Computed values

cassiterite (SnO2), nearest-neighbor Ga(Sn)–Ta(Sn) pair, charge +1, spin 1/2, about Cs symmetry, nucleus: Sn with 6 O at 2.03 to 2.21 Å, 2.21 Å from the atom with the most spin
functional: PBEsol on HSE06 geometries
remark: the isotropic part lacks core polarization
isotropic ¹¹⁹Sn hyperfine coupling constant A_iso: 135 MHz
anisotropic ¹¹⁹Sn hyperfine coupling constant b (A∥ = a + 2b): 3.81 MHz